Computed values

At the rSCAN level, K$_{2}$HfHF$_{5}$ (Amm2) (remark: doubtful: it includes the strain energy of another functional's geometry) shows an energy of mixing from K2HfH6 and K2HfF6 in the P-62m structure of 8.602 meV/atom.